DFT results

We ran DFT (r2SCAN) on an O atom (bonded to 2 In and 1 Zn; 3.06 Å from the defect) at an O vacancy (charge 0; the missing O was bonded to 3 In and 1 Zn; nearest metals In at 1.7 Å, Zn at 2.0 Å, In at 2.5 Å, In at 2.9 Å and In at 2.9 Å) in amorphous InGaZnO4 with a low mass density of 5.53 g cm⁻³ (remark: such values missed their lab check; a learned potential made the glass) and found that its ¹⁷O NMR quadrupolar coupling parameter C_Q is 5.35 MHz and its asymmetry parameter η of the electric field gradient tensor is 0.23.